Simulation summary

| formula | space group | theory | result | experiment |
|---|---|---|---|---|
| chalcopyrite-type ZnSnP2 | - | BEEF-vdW | ΔH_f -0.22 eV atom⁻¹ | formation enthalpy -86.6 kJ/mol |
| rhombohedral KIO3 | R3m, No. 160 | HSEsol | lattice parameter along the a axis 6.204 angstrom; c lattice constant 7.730 angstrom | - |
| Ba2TbNbO6 | I4/m, No. 87 | B3LYP | ΔH_f -3.37 eV atom⁻¹ | - |
| matlockite-type BaClF | P4/nmm | vdW-DF3-opt2 | ΔH_f -3.52 eV atom⁻¹ | - |